Task: estimate the DFT (PBEsol) result for Ta solute at the Σ9(114)[1-10] STGB in fcc Ir (Γ = 1/1.25 atoms/nm²) (remark: the same calculation in r2SCAN missed its lab check).
Answer: lowest segregation energy, referenced to a substitutional site in bulk Ir (negative values favour segregation) -0.67 eV

Task: estimate the DFT (r2SCAN) result for S at the coincidence interface of Ir(111) with N-terminated WC-type TaN(0001) (substituting on the most open Ir site, one solute atom per 1.02 nm², matched at 16:13 surface cells, rotated by 13.9°, TaN strained by 2.7% and 2.7%) (remark: not checked against measurements; an idealized interface, with no sites tried inside the TaN).
Answer: E_seg vs. substitutional solute in bulk Ir (E_seg < 0: segregation favored) -2.50 eV

Task: estimate the DFT (PBEsol) result for Ti at the coincidence interface of Ir(111) with Si-terminated 3C-SiC(111) (one solute atom per 0.77 nm², matched at 4:3 surface cells, rotated by 30°, SiC strained by 1.9% and 1.9%) (remark: not checked against measurements; an idealized interface, with no sites tried inside the SiC).
Answer: lowest segregation energy, referenced to a substitutional site in bulk Ir (negative values favour segregation) -0.25 eV

Task: estimate the DFT (r2SCAN) result for Mn at the Ir(111)/bcc Ta(110) coincidence interface (most open Ir site, substitutional, solute density 1 per 0.77 nm², matching ratio 6:5 surface cells, θ = 19.5°, Ta strain of 0.8% and -1.3%) (remark: not checked against measurements; an idealized interface, with no sites tried inside the Ta).
Answer: E_seg vs. substitutional solute in bulk Ir (E_seg < 0: segregation favored) 0.65 eV